{"compound": "dizirconium carbide", "space_group": "R-3m", "method": "GGA-PBEsol", "volume [Å³ per atom]": 16.8}